Computed values

* transition state in the aqueous oxidation of the Si-H bond of SiH2(SiH3)-H (a cluster model of silicon) by H2SO5, 3 further explicit waters, etchant at 1 mol/L, its parts already together, one-step oxidation; at this point: Si-O forms, H-O forms, Si-H breaks, O-O breaks and H transfer: ωB97M-V/SMD//B3LYP-D4 (remark: probably too high, as this functional overestimates saddles with a long O-O bond) Si-H Wiberg bond order (bond to the leaving group) 0.63, intrinsic atomic orbital charge on the central Si 0.46 e, intrinsic atomic orbital charge on the leaving H -0.01 e, Si-O Wiberg bond order (forming bond) 0.11
* the intermediate in the aqueous oxidation of the Si-H bond of Si(SiH3)F2-H (a cluster model of silicon) by ClO⁻, 3 further explicit waters, etchant at 1 mol/L, multistep oxidation; at this point: adduct: ωB97M-V/SMD//B3LYP-D4 Si-H Wiberg bond order (bond to the leaving group) 0.86, intrinsic atomic orbital charge on the central Si 1.32 e, intrinsic atomic orbital charge on the leaving H -0.22 e, Si-O Wiberg bond order (new bond) 0.50
* first transition state in the aqueous oxidation of the Si-H bond of SiH(SiH3)2-H (a cluster model of silicon) by H2O2, 6 further explicit waters, etchant at 1 mol/L, multistep oxidation; at this point: Si-O forms: ωB97M-V/SMD//B3LYP-D4 Si-H Wiberg bond order (bond to the leaving group) 0.84, intrinsic atomic orbital charge on the central Si 0.29 e, intrinsic atomic orbital charge on the leaving H -0.23 e, Si-O Wiberg bond order (forming bond) 0.19
* second transition state in the aqueous oxidation of the Si-H bond of Si(OH)-H on an edge of a ten-atom cage cut from silicon and capped with H, as on a (100) face (a cluster model of silicon) by H2O2 with HCl, 3 further explicit waters, etchant at 1 mol/L, its parts already together, multistep oxidation; at this point: H transfer: ωB97M-V/SMD//B3LYP-D4 Si-H Wiberg bond order (bond to the leaving group) 0.92, intrinsic atomic orbital charge on the central Si 0.64 e, intrinsic atomic orbital charge on the leaving H -0.13 e
* first intermediate in the aqueous cleavage of the Si-H bond of Si(SiH3)2(OH)-H (a cluster model of silicon) by OH⁻, 3 further explicit waters, etchant at 1 mol/L, associative path; at this point: adduct: ωB97M-V/SMD//B3LYP-D4 Si-H Wiberg bond order (bond to the leaving group) 0.89, intrinsic atomic orbital charge on the central Si 0.75 e, intrinsic atomic orbital charge on the leaving H -0.18 e